DFT results

GeLa$_{7}$N$_{5}$ (#63) was studied in DFT (r2SCAN), where its resistivity times mean free path along worst axis equals 125 ×10⁻¹⁶ Ω m² and its spin polarisation of current equals -5 %. Within DFT (r2SCAN), CuIn$_{3}$Pd$_{12}$ (#123) is found to have a resistivity times mean free path along worst axis of 22.6 ×10⁻¹⁶ Ω m². Within r2SCAN+rVV10, Ge$_{3}$S$_{2}$TeY$_{6}$ (#12) is found to have a resistivity times mean free path along worst axis of 74.9 ×10⁻¹⁶ Ω m². C$_{2}$MoTi$_{2}$ (#12) was studied in DFT (r2SCAN), where its resistivity times mean free path along worst axis equals 19.3 ×10⁻¹⁶ Ω m². AuBi$_{2}$O$_{5}$ (#130) was studied in DFT (r2SCAN), where its resistivity times mean free path along worst axis equals 171 ×10⁻¹⁶ Ω m². GeMg$_{4}$Pd$_{2}$Si (#187) was studied in DFT (r2SCAN), where its resistivity times mean free path along worst axis equals 38.9 ×10⁻¹⁶ Ω m². HfZr5P6 (C2/m) was studied in DFT (r2SCAN), where its resistivity times mean free path along worst axis equals 11.7 ×10⁻¹⁶ Ω m². Within DFT (r2SCAN), CrMn$_{2}$Se$_{4}$ (#2) is found to have a resistivity times mean free path along worst axis of 241 ×10⁻¹⁶ Ω m². Within DFT (r2SCAN), Dy$_{2}$Ga$_{9}$Ru$_{3}$ (#63) is found to have a resistivity times mean free path along worst axis of 31.3 ×10⁻¹⁶ Ω m². Within DFT (r2SCAN), Fe$_{3}$Ga$_{2}$Mn (#15) is found to have a resistivity times mean free path along worst axis of 15.8 ×10⁻¹⁶ Ω m² and a spin polarisation of current of 78 %. Within DFT (r2SCAN), Li6CeU2N6 (P-3) is found to have a resistivity times mean free path along worst axis of 253 ×10⁻¹⁶ Ω m² and a spin polarisation of current of 100 %. Al$_{2}$Pd$_{4}$Ti$_{3}$ (#12) was studied in DFT (r2SCAN), where its resistivity times mean free path along worst axis equals 35.8 ×10⁻¹⁶ Ω m². Ca4RhGe (C2/c) was studied in DFT (r2SCAN), where its resistivity times mean free path along worst axis equals 47.0 ×10⁻¹⁶ Ω m² and its spin polarisation of current equals 2 %. YCuSn (Pnma) was studied in DFT (r2SCAN), where its resistivity times mean free path along worst axis equals 57.0 ×10⁻¹⁶ Ω m². Within DFT (r2SCAN), Ni$_{9}$PdSb$_{2}$ (#123) is found to have a resistivity times mean free path along worst axis of 23.7 ×10⁻¹⁶ Ω m² and a spin polarisation of current of 3 %. Within DFT (r2SCAN), CCoHf$_{3}$ (#63) is found to have a resistivity times mean free path along worst axis of 49.8 ×10⁻¹⁶ Ω m². Within DFT (r2SCAN), PPdSr (#109) is found to have a resistivity times mean free path along worst axis of 24.5 ×10⁻¹⁶ Ω m². Within DFT (r2SCAN), H$_{4}$LuNi (#63) is found to have a resistivity times mean free path along worst axis of 28.8 ×10⁻¹⁶ Ω m². Ga$_{4}$SnZn (#12) was studied in DFT (r2SCAN), where its resistivity times mean free path along worst axis equals 14.8 ×10⁻¹⁶ Ω m². Within DFT (r2SCAN), GaPd$_{6}$Se$_{2}$ (#107) is found to have a resistivity times mean free path along worst axis of 53.9 ×10⁻¹⁶ Ω m². Within DFT (r2SCAN), Ag$_{4}$Ba$_{3}$Zn$_{2}$ (#12) is found to have a resistivity times mean free path along worst axis of 23.1 ×10⁻¹⁶ Ω m². Within DFT (r2SCAN), Y2IrAu3Al4 (P-4m2) is found to have a resistivity times mean free path along worst axis of 31.9 ×10⁻¹⁶ Ω m². Within DFT (r2SCAN), AlMn$_{4}$V$_{3}$ (#47) is found to have a resistivity times mean free path along worst axis of 18.3 ×10⁻¹⁶ Ω m² and a spin polarisation of current of 91 %. Ca2Ag3InGe4 (P-4m2) was studied in DFT (r2SCAN), where its resistivity times mean free path along worst axis equals 82.5 ×10⁻¹⁶ Ω m². Fe$_{2}$P$_{3}$S (#6) was studied in DFT (r2SCAN), where its resistivity times mean free path along worst axis equals 89.1 ×10⁻¹⁶ Ω m² and its spin polarisation of current equals 9 %. C$_{2}$TiV$_{3}$Zn$_{2}$ (#156) was studied in DFT (r2SCAN), where its resistivity times mean free path along worst axis equals 27.5 ×10⁻¹⁶ Ω m². AlBTa$_{2}$ (#194) was studied in DFT (r2SCAN), where its resistivity times mean free path along worst axis equals 19.7 ×10⁻¹⁶ Ω m². Within DFT (r2SCAN), CFeLa (#12) is found to have a resistivity times mean free path along worst axis of 58.5 ×10⁻¹⁶ Ω m². Within r2SCAN+rVV10, La$_{5}$NSe$_{4}$ (#139) is found to have a resistivity times mean free path along worst axis of 38.2 ×10⁻¹⁶ Ω m². Within r2SCAN+rVV10, KSe$_{3}$Ta (#186) is found to have a resistivity times mean free path along worst axis of 263 ×10⁻¹⁶ Ω m². Within DFT (r2SCAN), CCaRu$_{2}$Si (#63) is found to have a resistivity times mean free path along worst axis of 20.7 ×10⁻¹⁶ Ω m². Ga$_{4}$La$_{2}$Pd$_{3}$Rh (#115) was studied in DFT (r2SCAN), where its resistivity times mean free path along worst axis equals 33.3 ×10⁻¹⁶ Ω m².